{"compound": "4H-SiC", "system": "defect pair of a C-on-Si antisite and an As dopant on a Si site (C_Si–As_Si), 4H polytype, charge +1, on the Si site with 4 C at 1.88 to 1.89 Å, atom: As with 4 C at 1.92 to 1.98 Å, part of the defect", "method": "r2SCAN meta-GGA", "Bader charge of As (ground state) [e]": 1.28}
{"compound": "amorphous oxide of In and Ga in the atomic ratio 1:2", "system": "Ga atom (bonded to 5 O; 2.66 Å from the defect) at interstitial H (charge +1; as a hydroxyl; nearest metals Ga at 2.3 Å, Ga at 2.7 Å, In at 2.7 Å, Ga at 2.8 Å and Ga at 2.9 Å)", "method": "HSE06 on r2SCAN geometries", "remark": "such values missed their lab check; a learned potential made the glass; includes a lasting rearrangement of the glass", "quadrupole coupling C_Q of ⁷¹Ga [MHz]": 26.4}
{"compound": "reaction Ti(N(CH3)2)2Cl* → Ti(N(CH3)2)Cl* + N(CH3)2* on N/Ti-terminated TiN(100)", "method": "rev-vdW-DF2", "remark": "this method puts whole depositions too far uphill", "reaction energy (each species adsorbed separately) [eV]": 0.90}
{"compound": "Ge–O bond-breaking reaction Ge(OH)3-OSiH3 + F⁻ in water (SiGe oxide cluster model)", "system": "no further explicit waters, etchant at 1 mol/L, associative path", "method": "ωB97M-V/C-PCM//B3LYP-D4", "remark": "this method missed its lab check; the change with temperature is unreliable; with so few waters the barrier may be far off", "log10 of the Eyring rate per bond in s⁻¹ (80 °C, 1 mol/L of etchant)": 2.3}
{"compound": "gaseous RhH(CO)4", "system": "name: tetracarbonylhydridorhodium", "method": "binary-encounter-Bethe (BEB) theory on G0W0 levels//ωB97X-D3(BJ)", "remark": "not checked against measurements", "total electron-impact ionization cross section at 10 eV [Å²]": 0.253, "total electron-impact ionization cross section at 12 eV [Å²]": 0.912, "total electron-impact ionization cross section at 15 eV [Å²]": 2.18, "total electron-impact ionization cross section at 20 eV [Å²]": 5.28, "total electron-impact ionization cross section at 30 eV [Å²]": 10.9, "total electron-impact ionization cross section at 50 eV [Å²]": 16.0}
{"compound": "amorphous CaMgSi2O6", "system": "reaction Ca-O + HF → Ca-F + H-O of one molecule with one Ca-O bond, at one 2.43 Å bond picked as typical, with the attacked Ca bonded to 7 O, and the leaving O to 1 Si and 3 Ca at angles of 105°, 110° and 117° to the bond", "method": "rev-vdW-DF2 on r2SCAN+rVV10 geometries", "remark": "not checked against measurements; a learned potential made the glass; other bonds change too; the search is unsure in glasses with a metal", "energy of the molecule beside the bond before it reacts (relative to the free gas and the empty glass) [eV]": -0.53}
{"compound": "RuAl", "space_group": "Pm-3m", "system": "vacancy-mediated migration of Y, on Al's site, paired with a vacancy of Al", "method": "r2SCAN meta-GGA", "remark": "not checked against measurements; a structure wasn't relaxed in its final electronic state; the vacancy wasn't relaxed in its final electronic state; in the lowest pair an atom of Ru has filled the Al vacancy and left its own site empty", "solute-vacancy binding energy (positive if they attract) [eV]": 0.56}
{"compound": "TaN", "space_group": "P-62m", "system": "V_N–B complex, B next to 5 Ta", "method": "r2SCAN+rVV10 on rescaled r2SCAN geometries", "remark": "not checked against measurements", "binding energy of interstitial B to the vacancy (positive if they attract, without zero-point energy) [eV]": 4.76, "binding energy of interstitial B to the vacancy (positive if they attract, with zero-point energy from r2SCAN) [eV]": 4.76}
{"compound": "Ge(111), with one H on each top Ge atom, after adsorbing 21.7 O per nm²", "system": "1.25 nm² cell", "method": "r2SCAN+rVV10", "remark": "a rebuilt layer, which a real surface needn't reach; this method missed its lab check on level shifts", "shift of the vacuum level from the unmodified surface (against the potential deep in the slab) [eV]": 1.48}
{"compound": "gaseous SiH2(SiMe3)", "system": "name: dihydrido(trimethylsilyl)silicon", "method": "G0W0@ωB97X-D3(BJ)//ωB97X-D3(BJ)", "remark": "not checked against measurements", "binding energy of occupied level 7 (counted from the highest, with levels of like energy grouped) [eV]": 14.0, "binding energy of occupied level 8 (counted from the highest, with levels of like energy grouped) [eV]": 14.5, "binding energy of occupied level 9 (counted from the highest, with levels of like energy grouped) [eV]": 15.4, "binding energy of occupied level 10 (counted from the highest, with levels of like energy grouped) [eV]": 17.0, "binding energy of occupied level 11 (counted from the highest, with levels of like energy grouped) [eV]": 17.5, "binding energy of occupied level 12 (counted from the highest, with levels of like energy grouped) [eV]": 22.2}
{"compound": "[RhCl3(H2O)3](aq)", "system": "octahedral, singlet", "method": "ωB97M-V/SMD//B3LYP-D4 with no outer waters", "intrinsic atomic orbital charge on Rh [e]": 1.12, "mean intrinsic atomic orbital charge per Cl ligand [e]": -0.57, "mean intrinsic atomic orbital charge per water ligand [e]": 0.20, "intrinsic atomic orbital charge on the most positive H [e]": 0.444}
{"compound": "beta-Ga2O3", "space_group": "C2/m", "system": "Li on Ga's site next to Zn on Ga's site, in its lowest form at each charge", "method": "HSE06 hybrid DFT", "remark": "not checked against measurements", "lowest principal value of the elastic dipole (positive if it expands the crystal) (charge -1, Fermi level at the valence band top) [eV]": 1.4, "middle principal value of the elastic dipole (positive if it expands the crystal) (charge -1, Fermi level at the valence band top) [eV]": 6.3, "highest principal value of the elastic dipole (positive if it expands the crystal) (charge -1, Fermi level at the valence band top) [eV]": 14.1}